Simulation summary

At the r²SCAN ΔSCF level, an added N atom (bonded to 1 Al at 1.93 Å, 2 Hf at 2.05 to 2.06 Å and 1 Ti at 2.23 Å; 1.7 Å into the monoclinic HfO2(001) from the electrode's outer plane) at N on O's site (1.7 Å into the monoclinic HfO2(001) from the electrode's outer plane) in a stack of monoclinic HfO2(001) between Ti3AlC(001) electrodes (remark: atoms' shifts narrowly missed their lab check; one small model of the interface; atoms move off their sites; the stack's own moments are left out; the oxide's binding energies are probably too high) shows a N 1s BE (vs. EF, calibrated to one measured line) of 396.59 eV.